Computed values

HSE06 on r2SCAN geometries gives an In atom (bonded to 6 O; 3.18 Å from the defect) at an O vacancy (charge 0; the missing O was bonded to 3 In; nearest metals In at 2.3 Å, In at 2.3 Å, In at 2.4 Å, In at 2.8 Å and In at 3.2 Å) in a-In-Zn-O (cation ratio In:Zn = 5:1) (remark: such values missed their lab check, which had only other elements; a learned potential made the glass) a ¹¹⁵In quadrupole coupling C_Q (eQV_zz/h) of 180 MHz.